| crystal | symmetry | case | functional | E_form [eV/atom] |
|---|---|---|---|---|
| rhombohedral Bi2AlIrO6 | R-3 | NM calculation | r2SCAN meta-GGA | -1.58 |
| La3CuSiSe7 | P63 | - | r²SCAN+rVV10 | -1.70 |